When the point defect V_O (q = 0) (next to 3 Mg and 1 Zn) in MgCdZnO₃ in P3m1 (periodic cell with 36 atoms) is calculated with r²SCAN0+D4, the calculated widest DOS gap near the Fermi level EF is 1.185 eV and the calculated occupied-unoccupied gap is 1.185 eV.
We ran DFT (PBE) on the (100) surface of LaPt2Si2 in P4/nmm (6.5 Å film) and found that its E_surf is 1.22 J/m2.
When the (112̄0) surface of Cd₃S₂Se in P3̄m1 (thickness t = 7.7 Å) is calculated with DFT (PBEsol), the E_surf is 0.60 J/m2.
When the (110) surface of Al in Fm-3m (5.7 Å film) is calculated with DFT (PBEsol), the avg. NN distance rNN is 2.778 angstrom, the film thickness (nucleus to nucleus) is 4.103 angstrom and the smallest interatomic separation is 2.778 angstrom.
When the (100) surface of RuNiGe₂ in P2₁ (thickness t = 9.5 Å) is calculated with DFT (PBE), the E_surf is 1.40 J/m2.
When TiMo3CN3 in P3m1 is calculated with DFT (r2SCAN), the a is 2.880 angstrom and the cell length c is 22.46 angstrom.
We ran DFT (PBEsol) on the (001) surface of AgCu2Sn in Cmcm (11.0 Å film) and found that its N(E) within ~0.2 eV of EF is 0.348 states/eV per atom.
We ran r²SCAN+D3(BJ) on the (110) surface of CsCl-type LiAg (thickness t = 4.4 Å) and found that its E_surf is 0.92 J/m2.
When the (100) surface of C54 TiSi₂ in Fddd (thickness t = 7.2 Å) is calculated with PET-OMat-S (machine-learned potential), the E_surf is 2.01 J/m2.
When the point defect Cuᵢ (q = 0) in TaWSSe₃ in P3m1 (relative to the pure elements, supercell of 24 atoms) is calculated with DFT (PBE) (remark: doubtful: it includes the strain energy of another functional's geometry), the energy of formation is 0.86 eV.
When Ti₄C₃N in Pm3̄m is calculated with AM05, the cell volume per atom is 9.7 Å^3/atom.
We ran AM05 on TiNbGe2Si2 in C2 and found that its N(E) within ~0.2 eV of EF is 0.272 states/eV per atom.
When the point defect Ag_Cu (next to 9 Al and 3 Cu) in Cu₃Al₅ in Pm (x_Ag = 8.33%) is calculated with DFT (PBE), the N(E) within ~0.4 eV of EF is 0.326 states/eV per atom.
When a sheet of GeSSe in P3m1 (2 layers) is calculated with RPBE+D3, the energy of cleavage is 0.29 J/m2.
When ZnCd3Se4 in P-43m is calculated with PET-OMAD-S (machine-learned potential), the cell volume per atom is 26.6 Å^3/atom.
We ran DFT (PBE) on the point defect As_Se in CdHgSSe in R3m (x_As = 14.3%) and found that its a is 4.305 angstrom, its cell length c is 21.20 angstrom, its mean distance between the dopant and its 4 nearest neighbours is 2.607 angstrom and its relative variation of the volume per atom is -0.135 %.